First-principles data

In8AlGaP6Sb4 [C2] was studied in PBEsol (remark: doubtful: it relaxed to a cell whose proportions differ from the given one's by over 8%), where its ΔH_mix relative to In4GaP3Sb2 (Imm2) and In4AlP3Sb2 (Imm2) equals 0.368 meV/atom.